Task: estimate the scalar-relativistic PBE0 result for the isolated neutral Sc–Pd diatomic system (lowest electronic state found, relative to the separated-atom limit) (remark: not checked against measurements).
Answer: interaction energy (1.2 Å apart) 41.95 eV, interaction energy (1.3 Å apart) 25.03 eV, interaction energy (1.4 Å apart) 14.22 eV, interaction energy (1.5 Å apart) 7.436 eV, interaction energy (1.6 Å apart) 3.258 eV and interaction energy (1.8 Å apart) -0.775 eV